Calculated properties

## cubic InP (indium monophosphide) [F-43m, no. 216], under uniaxial tension along [100], all other stress components relaxed
RPBE results
remark: the same calculation in r2SCAN missed its lab check
theoretical tensile strength, taken at the first true-stress peak: 16.2 GPa

## hexagonal AlN (aluminium nitride) [P63mc, no. 186], wurtzite phase, tensile loading along [2-1-10] at a fixed pressure of −2 GPa, remaining stresses relaxed, stress and strain measured from the hydrostatically loaded crystal
PBEsol results
remark: not checked against measurements
theoretical tensile strength, taken at the first true-stress peak: 32.3 GPa
engineering tensile strain at peak stress: 16.4 %

## Re substituting for Mo at the Σ5 (310)[001] symmetric tilt grain boundary in bcc Mo, rhenium at an areal density of one atom per 0.31 nm² of interface, tensile loading normal to the interface at 0 K, no transverse strain allowed, 52-site bicrystal with a minimum width of 5.2 Å and interfaces 13 Å apart
PBEsol results
remark: not checked against measurements; usually a few % past an instability
ideal tensile strength σ_max (peak normal stress): 29.4 GPa

## cubic BAs (boron monoarsenide) [F-43m, no. 216], under uniaxial tension along [110], all other stress components relaxed
r2SCAN results
remark: this method missed its lab check
theoretical tensile strength, taken at the first true-stress peak: 33.5 GPa
theoretical strength as a fraction of the modulus of elasticity E: 0.105

## cubic TiN (titanium(III) nitride) [Fm-3m, no. 225], [111] tensile test at a constant confining pressure of 4 GPa, other stresses relaxed, stress and strain measured from the hydrostatically compressed state
PBEsol results
remark: not checked against measurements; in r2SCAN an instability sets in before the peak
theoretical tensile strength, taken at the first true-stress peak: 114.7 GPa
engineering tensile strain at peak stress: 42.5 %

## MoP [P-6m2], WC-type structure, in tension along [10-10], other stresses relaxed
r2SCAN results
remark: this method missed its lab check
theoretical tensile strength, taken at the first true-stress peak: 32.8 GPa
theoretical strength as a fraction of the modulus of elasticity E: 0.108

## cubic Ge (germanium) [Fd-3m, no. 227], under uniaxial tension along [111], all other stress components relaxed
HSE06 on r²SCAN geometries results
remark: the same calculation in r2SCAN missed its lab check; a rough estimate, from a coarse k-mesh
theoretical tensile strength (estimated at the strain of the r2SCAN stress peak): 15.1 GPa

## cubic InAs (indium monoarsenide) [F-43m, no. 216], under uniaxial tension along [111], all other stress components relaxed
r2SCAN results
remark: this method missed its lab check
theoretical tensile strength, taken at the first true-stress peak: 10.4 GPa
theoretical strength as a fraction of the modulus of elasticity E: 0.110

## GaN (gallium mononitride) [P63mc, no. 186], ordered substitutional alloy with In occupying 1/2 of the Ga sites, wurtzite phase, neutral GaInN2 cell with P3m1 symmetry, In ordered in complete (0001) layers, under uniaxial tensile stress along [0001]
PBEsol results
remark: not checked against measurements; earlier instabilities weren't tested
theoretical tensile strength, taken at the first true-stress peak: 29.2 GPa
engineering tensile strain at peak stress: 15 %
relative change in ideal tensile strength (ITS) compared with the undoped material: -13.1 %

## NiAl [Pm-3m], in tension along [111], other stresses relaxed
RPBE results
remark: the same calculation in r2SCAN missed its lab check; in r2SCAN an instability sets in before the peak
theoretical tensile strength, taken at the first true-stress peak: 20.1 GPa

## cubic AlAs (aluminium arsenide) [F-43m, no. 216], under uniaxial tension along [111], all other stress components relaxed
HSE06 on r²SCAN geometries results
remark: the same calculation in r2SCAN missed its lab check
theoretical tensile strength (estimated at the strain of the r2SCAN stress peak): 15.1 GPa

## rhombohedral LiTaO3 (lithium metatantalate) [R3c, no. 161], LiNbO3-type, uniaxial tension along [2-1-10], other stress components relaxed
HSE06 on r²SCAN geometries results
remark: the same calculation in r2SCAN missed its lab check
theoretical tensile strength (estimated at the strain of the r2SCAN stress peak): 11.1 GPa

## Si (elemental silicon) [Fd-3m, no. 227], ordered substitutional alloy with O occupying 1/16 of the Si sites, neutral Imm2 Si15O cell, uniaxial tension along [111], other stress components relaxed
PBEsol results
remark: not checked against measurements; the cell distorts with no load, and only one orientation of that was followed; earlier instabilities weren't tested
theoretical tensile strength, taken at the first true-stress peak: 16.5 GPa
engineering tensile strain at peak stress: 18.6 %
relative change in ideal tensile strength (ITS) compared with the undoped material: -18.4 %

## hexagonal Ru (elemental ruthenium) [P63/mmc, no. 194], constant hydrostatic P = −2 GPa, tension ∥ [2-1-10], other σij relaxed, σ and ε referenced to the state under P alone
PBEsol results
remark: not checked against measurements
theoretical tensile strength, taken at the first true-stress peak: 31.4 GPa
engineering tensile strain at peak stress: 12.5 %

## cubic GaAs (gallium monoarsenide) [F-43m, no. 216], under uniaxial tension along [111], all other stress components relaxed
PBEsol results
remark: the same calculation in r2SCAN missed its lab check
theoretical tensile strength, taken at the first true-stress peak: 12.9 GPa

## Sb segregated to a substitutional site at the Σ5 (310)[001] STGB in fcc Cu, antimony at an areal density of one atom per 0.20 nm² of interface, tensile loading normal to the interface at 0 K, no transverse strain allowed, 40-site bicrystal with a minimum width of 3.6 Å and interfaces 12 Å apart
PBEsol results
remark: not checked against measurements; usually a few % past an instability
ideal tensile strength σ_max (peak normal stress): 14.6 GPa

## cubic BN (boron nitride) [F-43m, no. 216], under uniaxial tension along [111], all other stress components relaxed
HSE06 on r²SCAN geometries results
remark: the same calculation in r2SCAN missed its lab check
theoretical tensile strength (estimated at the strain of the r2SCAN stress peak): 63.9 GPa

## cubic Rh (elemental rhodium) [Fm-3m, no. 225], under uniaxial tension along [210], all other stress components relaxed
r2SCAN results
remark: this method missed its lab check
theoretical tensile strength, taken at the first true-stress peak: 21.7 GPa
theoretical strength as a fraction of the modulus of elasticity E: 0.056

## trigonal La2O3 (lanthanum sesquioxide) [P-3m1, no. 164], A-type structure, in tension along [10-10], other stresses relaxed
HSE06 on r²SCAN geometries results
remark: the same calculation in r2SCAN missed its lab check
theoretical tensile strength (estimated at the strain of the r2SCAN stress peak): 12.5 GPa

## cubic Ag (metallic silver) [Fm-3m, no. 225], under uniaxial tension along [110], all other stress components relaxed
r2SCAN results
remark: this method missed its lab check
theoretical tensile strength, taken at the first true-stress peak: 2.67 GPa
theoretical strength as a fraction of the modulus of elasticity E: 0.035

## WSi2 [I4/mmm], C11b structure, under a constant hydrostatic tension of 2 GPa, in tension along [001], other stresses relaxed, stress and strain counted from the hydrostatic state
r2SCAN results
remark: not checked against measurements; in r2SCAN an instability sets in before the peak
theoretical tensile strength, taken at the first true-stress peak: 37.4 GPa
engineering tensile strain at peak stress: 16.2 %

## CaF2 [Fm-3m], fluorite-type structure, in tension along [110], other stresses relaxed
r2SCAN results
remark: this method missed its lab check; in r2SCAN an instability sets in before the peak
theoretical tensile strength, taken at the first true-stress peak: 12.8 GPa
theoretical strength as a fraction of the modulus of elasticity E: 0.124

## cubic AuAl2 (gold dialuminide) [Fm-3m, no. 225], C1 (fluorite) structure, fully relaxed tensile deformation in the [111] direction
PBEsol results
remark: the same calculation in r2SCAN missed its lab check
theoretical tensile strength, taken at the first true-stress peak: 15.6 GPa

## cubic W (wolfram) [Im-3m, no. 229], under uniaxial tension along [221], all other stress components relaxed
PBEsol results
remark: the same calculation in r2SCAN missed its lab check
theoretical tensile strength, taken at the first true-stress peak: 43.0 GPa

## tetragonal MoSi2 (moly disilicide) [I4/mmm, no. 139], C11b, tension ∥ [100] plus a constant hydrostatic stress σh = 2 GPa (tensile), other σij relaxed, σ and ε referenced to the state under σh alone
r2SCAN results
remark: not checked against measurements; in r2SCAN an instability sets in before the peak
theoretical tensile strength, taken at the first true-stress peak: 39.4 GPa
engineering tensile strain at peak stress: 16.6 %

## Si3N4 [P63/m], β-Si3N4-type structure, in tension along [2-1-13], other stresses relaxed
r2SCAN results
remark: this method missed its lab check
theoretical tensile strength, taken at the first true-stress peak: 49.0 GPa
theoretical strength as a fraction of the modulus of elasticity E: 0.156

## orthorhombic NiSi (nickel monosilicide) [Pnma, no. 62], MnP-type phase, cell edges b < a < c, stretched along [110] with zero transverse and shear stresses
PBEsol results
remark: the same calculation in r2SCAN missed its lab check; not well converged with the k-mesh, so an early peak may not be real
theoretical tensile strength, taken at the first true-stress peak: 19.6 GPa

## CoSi2 [Fm-3m], fluorite-type structure, in tension along [111], other stresses relaxed
PBEsol results
remark: the same calculation in r2SCAN missed its lab check; in r2SCAN an instability sets in before the peak
theoretical tensile strength, taken at the first true-stress peak: 34.5 GPa

## cubic Al (aluminium) [Fm-3m, no. 225], [100] tensile test at a constant confining pressure of 4 GPa, other stresses relaxed, stress and strain measured from the hydrostatically compressed state
RPBE results
remark: not checked against measurements; in r2SCAN an instability sets in before the peak
theoretical tensile strength, taken at the first true-stress peak: 15.8 GPa
engineering tensile strain at peak stress: 37.5 %

## SiO2 [P3121], α-quartz structure, in tension along [0001], other stresses relaxed
RPBE results
remark: the same calculation in r2SCAN missed its lab check; in r2SCAN an instability sets in before the peak
theoretical tensile strength, taken at the first true-stress peak: 65.8 GPa

## cubic Au (gold) [Fm-3m, no. 225], under uniaxial tension along [100], all other stress components relaxed
RPBE results
remark: the same calculation in r2SCAN missed its lab check; in r2SCAN an instability sets in before the peak
theoretical tensile strength, taken at the first true-stress peak: 10.1 GPa

## cubic Al3Sc (scandium trialuminide) [Pm-3m, no. 221], Cu3Au-type (L1_2), tensile loading in the [111] direction, zero transverse and shear stresses
PBEsol results
remark: the same calculation in r2SCAN missed its lab check
theoretical tensile strength, taken at the first true-stress peak: 16.2 GPa